DFT results

When CuPdAu<sub>7</sub> in P312 is calculated with DFT-PBEsol, the bulk elastic modulus is 176 GPa. We ran DFT-PBEsol on WMo<sub>2</sub>AlN<sub>4</sub> in P3m1 and found that its bulk elastic modulus is 264 GPa.